Experimentally, EuOs4Sb12 (Im-3) has a Debye temperature of 304 K (filled skutterudite, single crystal, calorimetric, fitted together with an Einstein mode). Within r²SCAN, EuOs4Sb12 [Im-3] is found to have a longitudinal speed of sound of 4.35 km/s, a transverse speed of sound of 2.41 km/s and a Debye temperature of 275 K.